First-principles data

We ran WC on $\mathrm{Ti_{V}}$ in VWTaC$_3$ (P3m1) (1/4 substitution) and found that its average DOS within approximately ±0.4 eV of the Fermi level is 0.438 states/eV per atom.
When USbBi (P4/nmm) is calculated with r2SCAN (remark: doubtful: the cells may be in different spin or electronic states, so their differences needn't come from the stated change), the average DOS within approximately ±0.4 eV of the Fermi level is 0.944 states/eV per atom, the degree of spin polarisation around E$_F$ is 60.23 % and the largest local spin magnetic moment μ$_{spin}$ is 2.147 μ_B.
When a neutral Co-on-Rh antisite (site 1 of 2) in Ru2Rh3CoAl6 (I4/mmm) (24-atom cell) is calculated with HSEsol (remark: doubtful), the average DOS within approximately ±0.4 eV of the Fermi level is 0.197 states/eV per atom.
We ran r2SCAN+rVV10 on Ni$_6$In$_2$Sn$_3$Sb (Pmm2) and found that its average DOS within approximately ±0.4 eV of the Fermi level is 0.552 states/eV per atom.
We ran HSE06 on $\mathrm{v_{Ir}}$ (q = 0) in LaIr$_4$B$_4$ (P4$_2$/n) (36-atom host supercell) and found that its average DOS within approximately ±0.4 eV of the Fermi level is 0.249 states/eV per atom.
We ran HSE06 on $\mathrm{Ge_{Y}}$ (q = 0) in YGe (C2/c) (32-atom host supercell) and found that its average DOS within approximately ±0.4 eV of the Fermi level is 0.427 states/eV per atom.
We ran PBEsol on $\mathrm{Cr_{V}}$ (next to 4 C and 2 N) in Ti$_4$V$_2$C$_3$N$_3$ (P4mm) (1/8 substitution) (remark: doubtful: the cells may differ in a second way, such as a distortion that only some of them made, so their differences needn't come from the stated change) and found that its average DOS within approximately ±0.4 eV of the Fermi level is 0.411 states/eV per atom.
We ran PBEsol on $\mathrm{Cl_{O}}$ in La$_3$GaO (Pm$\bar{3}$m) (1/8 substitution) and found that its average DOS within approximately ±0.4 eV of the Fermi level is 0.727 states/eV per atom.
When Pt$_2$Ni$_2$GeTi (P4mm) is calculated with HSE06 (remark: doubtful: the average over energy may be far from the value at the Fermi level itself, and can even change the other way), the average DOS within approximately ±0.4 eV of the Fermi level is 0.282 states/eV per atom.
We ran HISS on Ta substituting for Zr (site 3 of 3) in HfZr5P6 (C2/m) (1 in 15) and found that its average DOS within approximately ±0.4 eV of the Fermi level is 0.406 states/eV per atom.
When $\mathrm{v_{Pt}}$ (q = 0) in PtNi$_3$Al$_4$ (I4/mmm) (32-atom host supercell) is calculated with HSE06, the average DOS within approximately ±0.4 eV of the Fermi level is 0.314 states/eV per atom.
We ran r2SCAN+SOC on $\mathrm{Cd_{Sn}}$ (10-fold site) in Pt$_2$Sn$_3$ (P6$_3$/mmc) (x_Cd = 16.7%) and found that its average DOS within approximately ±0.4 eV of the Fermi level is 0.300 states/eV per atom.
When HfIrGe (P6$_3$mc) is calculated with r2SCAN+SOC, the average DOS within approximately ±0.4 eV of the Fermi level is 0.527 states/eV per atom.
We ran r2SCAN-L on Ag substituting for Zn in CaScZn4 (F-43m) (1 in 16) and found that its average DOS within approximately ±0.4 eV of the Fermi level is 0.555 states/eV per atom.
We ran r2SCAN on ZrAuCu$_4$ (F$\bar{4}$3m) and found that its average DOS within approximately ±0.4 eV of the Fermi level is 0.430 states/eV per atom.
When $\mathrm{Au_{Pd}}$ in SrCa$_2$Pd$_2$ (P4/mbm) (1/12 substitution) is calculated with SCAN+rVV10, the average DOS within approximately ±0.4 eV of the Fermi level is 0.417 states/eV per atom.
We ran r2SCAN on $\mathrm{Al_{Sn}}$ (site 6 of 7) in Sn$_7$Ge$_2$Si$_5$ (Imm2) (1/14 substitution) and found that its average DOS within approximately ±0.4 eV of the Fermi level is 0.123 states/eV per atom.
When $\mathrm{Sr_{Ir}}$ in Mo$_3$Ir (Pm$\bar{3}$n) (1/8 substitution) is calculated with r2SCAN, the average DOS within approximately ±0.4 eV of the Fermi level is 1.044 states/eV per atom.
When Fe substituting for Zr (site 1 of 4) in Zr5Te6 (P-3m1) (1 in 15) is calculated with r2SCAN, the average DOS within approximately ±0.4 eV of the Fermi level is 0.602 states/eV per atom, the degree of spin polarisation around E$_F$ is 2.39 %, the total magnetic moment per cell is 2.58 μ_B and the largest local spin magnetic moment μ$_{spin}$ is 2.924 μ_B.
When Fe substituting for Co (site 1 of 2) in Sc5Co4Ni (P4/mmm) (1 in 16) is calculated with PBEsol, the average DOS within approximately ±0.4 eV of the Fermi level is 0.587 states/eV per atom, the degree of spin polarisation around E$_F$ is 7.76 %, the total magnetic moment per cell is 3.05 μ_B and the largest local spin magnetic moment μ$_{spin}$ is 0.472 μ_B.
When AuCu$_4$Zn$_4$ (I4/mmm) is calculated with HSE06, the average DOS within approximately ±0.4 eV of the Fermi level is 0.222 states/eV per atom.
We ran optB88-vdW on Ba$_2$Zn$_3$In$_2$ (C2/m) and found that its average DOS within approximately ±0.4 eV of the Fermi level is 0.673 states/eV per atom.
We ran r2SCAN on $\mathrm{Zn_{Sc}}$ (q = 0) (next to 4 Al, 1 Pd and 3 Zn) in Sc$_4$PdZnAl$_2$ (R$\bar{3}$m) (32-atom host supercell) and found that its average DOS within approximately ±0.4 eV of the Fermi level is 0.591 states/eV per atom.
We ran PBEsol on WRu$_2$Ni$_2$ (Fmm2) and found that its average DOS within approximately ±0.4 eV of the Fermi level is 1.223 states/eV per atom, its modulus of rigidity (Hill average) is 115.4 GPa, its polycrystalline Young's modulus (Hill) is 305.2 GPa, its ν$_{VRH}$ is 0.322, its longitudinal wave speed c$_L$ in a polycrystal is 5.778 km s⁻¹ and its v$_t$ (polycrystal) is 2.960 km s⁻¹.